| compound | symmetry | case | method | remark | result | measured |
|---|---|---|---|---|---|---|
| TiCoSi | P-62m | (10-10) surface plane, thickness t = 5.2 Å | CHGNet 0.3.0 (machine-learned potential) | - | γ_surf 1.94 J m⁻² | - |
| alpha-Na₂MoO₄ | - | - | HSE03 | - | calculated largest gap near EF 5.670 eV; calculated E_LUMO − E_HOMO 5.670 eV | optical gap 4.57 eV (absorption edge from [F(R)hv]^2 plot, UV-Vis diffuse reflectance) |
| GeBiSbTe₄ | R3m | neutral vacancy on the Sb sublattice (VSb), 28-atom host supercell, chemical potentials taken from the elemental phases | LDA | doubtful: it includes the strain energy of another functional's geometry | formation energy E_f 1.47 eV | - |
| Mg3ZnSi4N8 | R-3m | - | PBE | doubtful | directionally averaged hole effective mass (harmonic mean) 0.969 mₑ | - |
| ZrSn₂S₅Se | P3m1 | As on the Se site (AsSe), 1/4 substitution | optB88-vdW | doubtful: the moment doesn't fit the electron count, so bands are partly filled on this k-mesh | total spin magnetic moment of the cell 0.778 μ_B; max. atomic spin moment ms 0.171 μ_B | - |
| Ag4Br3Cl | Pm-3m | - | GFN1-xTB (tight binding) | - | mean atomic volume 24.4 A^3/atom | - |
| ordered Sn₀.₅Ge₀.₅Se | P2₁/m | - | rev-vdW-DF2 | - | directionally averaged hole effective mass (harmonic mean) 0.242 mₑ | - |
| Mn2CdSi | P4/mmm | In substituting for Si, 12.5% In | PBEsol | - | lattice parameter along the a axis 2.770 Å; c 7.183 Å; mean dopant-site bond length (CN = 12) 2.677 Å; relative variation of the volume per atom 2.985 % | - |
| Si₂CGe | R3m | (11-20) surface plane, thickness t = 10.1 Å | PBEsol | doubtful: the cells may differ in a second way, such as a distortion that only some of them made, so their differences needn't come from the stated change | mean distance to the closest neighbouring atom 2.012 Å | - |
| TiGeO₄ | Cmmm | - | SevenNet-0 (machine-learned potential) | - | mean atomic volume 10.3 A^3/atom | - |
| NbMnN | I4₁md | - | PET-OMat-S (machine-learned potential) | doubtful: it relaxed to a cell whose proportions differ from the given one's by over 8% | frequency of the lowest Γ-point optical mode (negative values denote imaginary frequencies) 115.3 cm-1 | - |
| ScInO₃ | R3c | - | PBE | - | mean atomic volume 12.6 A^3/atom | - |
| rhombohedral GeSe | R3m | sheet, 1 layer | rev-vdW-DF2 | - | electron effective mass 0.32 mₑ | - |
| NbP | P-6m2 | (11-20) surface plane, thickness t = 11.5 Å | PBE | - | electron work function 4.01 eV | - |
| ordered Mg₀.₅Cd₀.₅In₀.₅Ga₁.₅O₄ | R3m | - | PBE+D3 | doubtful | directionally averaged hole effective mass (harmonic mean) 1.253 mₑ | - |
| P | - | As substituting for P in a sheet, under +0.8% of biaxial strain in its plane, 1 in 32 | PBE | - | lattice parameter along the a axis 3.326 Å; b 4.660 Å; vertical height h between the lowest and highest atoms 2.298 Å; mean dopant-site bond length (CN = 3) 2.378 Å; relative change in area per atom 0.000 % | - |